Calculated properties

Formula & Symmetry & Case & Theory & Remark & Near-Fermi-level density of states (DOS, window half-width ≈ 0.4 eV) [states/eV per atom] \\
\hline
La3YPt8 & Cm & Ni substituting for Pt (site 1 of 4), 1 in 24 & r2SCAN & - & 0.482 \\
1T'-TaTe$_2$ & - & - & MS-B86bl & - & 0.378 \\
orthorhombic LaFePtB$_2$ & F222 & - & LDA & doubtful: the average over energy may be far from the value at the Fermi level itself, and can even change the other way & 0.471 \\
tetragonal Sc$_2$Pt$_4$AlSi$_3$ & P-4m2 & antimony atom occupying a silicon lattice site ($\mathrm{Sb_{Si}}$) (8-fold site), 1 in 12 & optB88-vdW & - & 0.529 \\